Simulation summary

formula, symmetry, case, theory, DOS near EF (about ±0.2 eV) [states/eV per atom]
C15 CaAl2, Fd-3m, at 0.5 GPa, LDA, 0.476
rhombohedral ZrSi3N4, #166, -, PBE, 0.203